DFT results

* AgIn3Sb2Te2 in Cmm2, No. 35: r2SCAN+rVV10 bulk modulus 42 GPa
* Cr3Si-type Mo3Si: r2SCAN bulk modulus 265 GPa
* MnFe14Ga in Pm-3m: r2SCAN bulk modulus 164 GPa
* stannite Cu2HgGeS4 in I-42m: r2SCAN+rVV10 bulk modulus 81 GPa